DFT results

1. Rb2Ag4S3 in C2/m, Se incorporated on the S sublattice (Se_S) (site 2 of 3), 1 out of 12: r2SCAN+SOC (remark: doubtful: it includes the strain energy of another functional's geometry) substitution energy -0.01 eV
2. WMo2VTe8 in P1: r2SCAN+rVV10 lattice constant a 3.549 Å, lattice constant b 6.178 Å, lattice constant c 14.52 Å
3. (100)-oriented MgLaPd2Al surface in P4/nmm, d_slab = 12.8 Å: r2SCAN+rVV10 work function 3.56 eV
4. NiPtBi2O8 in P2/m, Zr incorporated on the Bi sublattice (Zr_Bi), 1 out of 4: PBEsol+DMFT largest lasting moment of a d shell in the paramagnet 1.525 μB, largest instantaneous moment of a d shell 1.699 μB
5. (0001)-oriented magnesium bismuthide surface in R-3c, d_slab = 17.2 Å: hybrid DFT (HSE06) (remark: doubtful: it includes the strain energy of another functional's geometry) surface energy 0.34 J/m²
6. AgGaTe2 in I-42d, Cr substituting for Ag, 1 in 8: DFT-PBEsol net spin moment of the cell 4.949 μB, largest spin moment on one atom 3.575 μB
7. rutile CrO2 in P42/mnm: rev-vdW-DF2+U magnetic moment 0.67 μB per atom; vs experiment: saturation moment per atom 0.69 μB (0 K)
8. Mo3B2 in P4/mbm, Gd incorporated on the Mo sublattice (Gd_Mo) (12-fold site), 1 out of 18: hybrid DFT (HSE06) substitution energy 3.27 eV
9. Cs2Sb in Pnma, neutral Cs vacancy (V_Cs) (11-fold site), cesium-rich, 48 atoms/cell: hybrid DFT (HSE06) (remark: doubtful: it includes the strain energy of another functional's geometry) formation energy 0.93 eV
10. HfSn3S2Se6 in Pm, Cl incorporated on the S sublattice (Cl_S) (next to 3 Sn), 1 out of 8: SOGGA (remark: doubtful: it includes the strain energy of another functional's geometry) substitution energy -0.99 eV
11. Ag3In in P63/mmc: WC density of states within about 0.2 eV of the Fermi level 0.309 states/eV per atom
12. ZrTi2Se6, neutral Se vacancy (V_Se) (next to 1 Ti and 2 Zr) in a sheet, 27 atoms per supercell, pure elements as reference: vdW-DF2 (remark: doubtful: it includes the strain energy of another functional's geometry) formation energy 1.93 eV